First-principles data

| Formula | Symmetry | Functional | Formation energy [eV per atom] |
|---|---|---|---|
| Mg5PdSn | P4/mmm | rev-vdW-DF2 | -0.3 |